Simulation summary

At the r²SCAN level, a (10-11) slab of Rh2Ni3 (space group R-3m) (d_slab = 8.9 Å) shows a DOS within ~0.2 eV of E_F of 1.097 states/eV per atom, a spin polarization ratio near the Fermi energy of -47.43 % and a maximum local spin moment of 1.054 μ_B.